First-principles data

Within r²SCAN with half a core hole, an O atom (neighbours Zn at 1.96 Å (which has 4 O), Zn at 2.04 Å (4 O), Zn at 2.05 Å (4 O), In at 2.14 Å (5 O); 2.43 Å from the defect) at an O vacancy (charge +2; the missing O was bonded to 1 In and 3 Zn; nearest metals Zn at 1.8 Å, Zn at 2.0 Å, Zn at 2.2 Å, In at 2.4 Å and Ga at 3.5 Å) in amorphous oxide with a metal composition of In:Ga:Zn = 1:1:4 (1 eV broadening, energy scale calibrated to ZnO's measured peak) (remark: not checked against measurements; a learned potential made the glass) is found to have an O K-edge XAS peak cross-section (1st of 3 peaks) of 1.51 Mb, an O K-edge XAS peak cross-section (peak 2 of 3) of 0.70 Mb and an O K-edge XANES peak cross-section (peak 3 of 3) of 0.51 Mb.
An ordered monolayer of the phosphonic acid C12H27O3P (R-PO(OH)2 → RPO3* + H2, R = dodecyl) on bare Pt(111) (3.75 molecules per nm², 1 per cell) was studied in rev-vdW-DF2, where its number of gauche defects in the chains equals 0 per cell, its mean number of surface anchoring bonds equals 3 per molecule and its average adsorbate–substrate bond length d(O–Pt) equals 2.08 Å.
A Ru atom (bonded to 7 C, and to O of the surface) of intact adsorbed Ru(EtCp)2 on pristine monoclinic HfO$_2$(001) (coverage 0.95 per nm²) was studied in r²SCAN ΔSCF on r²SCAN+rVV10 geometries (remark: not checked against measurements; the surface is metastable, as it has a lower form; partly dissociated, with a bond stretched by over 18%; a bond of the surface opens; less sure for a transition metal in a compound), where its core-level Ru 3d5/2 binding-energy shift (relative to Ru bonded to 10 C in gaseous Ru(EtCp)2) equals 0.52 eV, its initial-state part of the Ru 3d5/2 shift (relative to Ru bonded to 10 C in gaseous Ru(EtCp)2) equals 1.41 eV and its final-state (screening) part of the Ru 3d5/2 shift (relative to Ru bonded to 10 C in gaseous Ru(EtCp)2) equals -0.89 eV.
Within r²SCAN with HSE06 band edges, interstitial Mg in ZrSiO4 in I41/amd (remark: the carriers may be the host's own; a lower state may be missing; a further charge may be stable) is found to have a highest stable defect charge state of 2 e and a minimum stable charge q$_{min}$ of 0.00 e.
the reaction NH3* → NH2* + H* on Rh(211) precovered with 9.4 NH per nm² (1.07 nm² cell) was studied in RPBE//rev-vdW-DF2 (remark: not checked against measurements), where its reaction energy relative to isolated adsorbed species, without coadsorbate interactions equals 0.55 eV.
the step Mo(CH$_2$CHCHCH$_2$)$_3$* + O* → Mo(CH$_2$CHCHCH$_2$)$_2$(CH$_2$CHCCH$_2$)* + OH* on Mo(110) with a preadsorbed O coverage of 9.1 nm⁻² (1.75 nm² cell) was studied in r²SCAN+rVV10//rev-vdW-DF2 (remark: the same calculation in rev-vdW-DF2 missed its lab check on clean surfaces' barriers; the clean surface's cell may differ in width), where its ΔE$_a$,app (covered − clean), with gas-phase reference states equals 3.86 eV.
substitutional P on Al sites at the RuAl(110)/TiN(111) interface (N-terminated TiN) (one solute atom per 1.64 nm², matched at 13:21 surface cells, rotated by 11.3°, TiN strained by 1.7% and -1.2%) was studied in r²SCAN (remark: not checked against measurements; an idealized interface, with no sites tried inside the TiN), where its E$_{seg}$ at the most stable segregation site, relative to a substitutional site in bulk RuAl (negative if bound) equals 0.03 eV.
S on N's site next to Si on Al's site in wurtzite AlN in P63mc (in its lowest form at each charge) was studied in r²SCAN (remark: not checked against measurements), where its E(+/0) - E$_{VBM}$ equals 3.80 eV, its linear pressure coefficient of ε(+1/0) − E$_{VBM}$ equals 14 meV/GPa and its rate of change with pressure of E$_C$ − E$_T$ for the (+1/0) level equals 28 meV/GPa.